We ran r²SCAN on a (001) slab of Cd₂SSe (Pmmn) (7.8-Å-thick slab) and found that its E_surf is 0.54 J/m^2.